DFT results

MgZnTe2 (P-4m2), +0.5% biaxial strain in the (100) plane | AM05 | atomic volume 32 Å^3/atom